Calculated properties

Q: What does DFT-r2SCAN give for an O atom (bonded to 3 Ga at 1.86 to 1.99 Å) in non-crystalline In–Ga–Zn oxide with [In]:[Ga]:[Zn] = 1:4:1 (pristine, quenched model 7) (remark: such values missed their lab check; a learned potential made the glass)?
A: The ¹⁷O QCC (C_Q) is 5.92 MHz and the asymmetry ηQ of the quadrupole coupling tensor is 0.31.

Task: estimate the ωB97M-V/SMD//B3LYP-D4 result for the intermediate in the aqueous cleavage of the Si-O bond of Si(GeH3)3-OH (a cluster model of SiGe) by HF with H3O⁺ (3 further explicit waters, etchant at 1 mol/L, its parts already together, associative path; at this point: adduct).
Answer: WBI(Si–O_leaving) 0.29, partial charge on the central Si from IAO population analysis 0.61 e, charge of the departing O atom in the intrinsic atomic orbital basis -0.74 e and Si-F WBO (newly formed bond) 0.40

Task: estimate the DFT-PBEsol result for a single adatom of Pt at a step of type A (square microfacet) on Ag(111) (remark: the same calculation in r2SCAN+rVV10 missed its lab check on barriers; the adatom is metastable, as it's lower once it enters or rearranges the surface).
Answer: upper-terrace surface diffusion activation energy, hop mechanism 0.085 eV, Ea for hopping along the step foot 0.616 eV, step-down diffusion barrier via the hopping mechanism, relative to the upper-edge site 0.990 eV, ES barrier for descent by hopping, E_saddle(step) − E_saddle(terrace) 0.790 eV, descent saddle-point energy for the exchange mechanism, relative to the upper-edge adsorption site 0.108 eV and step-edge (Ehrlich–Schwoebel) barrier for interlayer exchange, descent saddle minus terrace saddle -0.092 eV

Task: estimate the r²SCAN on HSE06 geometries result for the complex formed by a Ca-on-Hf substitution and a C-on-O substitution in baddeleyite-type hafnia (charge -1, spin 1/2, on the O site with 3 Hf at a mean 2.08 Å, about C1 symmetry, nucleus: O with 4 Hf at 2.11 to 2.23 Å, 2.69 Å from the atom with the most spin) (remark: in a test radical the isotropic part was over 25% off the all-electron value).
Answer: isotropic part of the ¹⁷O hyperfine tensor -6.84 MHz and ¹⁷O dipolar hyperfine coupling T (A∥ = a_iso + 2T) -2.15 MHz

Q: What does DFT-r2SCAN give for GaN in the flat-layer P6_3/mmc-type hexagonal structure (planarity imposed), 33.3% of cation sites occupied by Lu (in-plane lattice fixed to that of wurtzite (0001) at -2% biaxial strain, one Ga32Lu16N48 special quasirandom structure) (remark: not checked against measurements)?
A: The unit-cell parameter a is 3.298 Å and the unit-cell dimension along the c axis is 5.542 Å.

Q: What does a mean-field microkinetic model on r²SCAN+rVV10//rev-vdW-DF2 (worse than guessing on published processes) give for a three-step thermal ALD cycle Ni(dmap)2 → O2 → H2 depositing Ni on Ni(111) (doses: 10 Pa for 2 s then 100 Pa for 10 s then 100 Pa for 10 s, with 5 s purges, dmap: 1-dimethylamino-2-propoxide) (remark: this model missed its lab check; the model has no sink for the precursor's carbon, so any that stays limits growth)?
A: The T_low of the atomic layer deposition window, scanned from 50 to 400 °C is 125 °C.

Q: What does DD-PBE0 on HSE06 geometries give for the complex formed by a substitutional S atom and a substitutional Mg atom in diamond (carbon) (charge +1, spin 1/2, about C3v symmetry, nucleus: Mg with 9 C at 1.82 to 2.24 Å and 1 S at 2.16 Å, part of the defect, 1.82 Å from the atom with the most spin) (remark: the isotropic part lacks core polarization)?
A: The ²⁵Mg Fermi contact term a_iso is -77.0 MHz and the ²⁵Mg axial hyperfine parameter b (A∥ = a + 2b) is -0.24 MHz.

Task: estimate the HSE06 ΔSCF result for a Hf atom (bonded to 6 O at 1.98 to 2.26 Å; 2.6 Å from the defect's centre; 3.0 Å into the amorphous HfO2 from the interface) at interstitial H (charge +1; 0.7 Å into the amorphous HfO2 from the interface) in a stack of a-HfO2/a-In3GaZn2O8 stack (remark: atoms' shifts narrowly missed their lab check; one small model of the interface; the frozen core made Hf's shifts 21% too large in test molecules).
Answer: Hf 4f BE shift vs. the same atom without the defect 0.38 eV